DFT results

crystal  space group  functional  ΔHf [eV per atom]
monoclinic Hf1 S1 Se2  P2₁/m, No. 11  HSE06 hybrid DFT  -1.24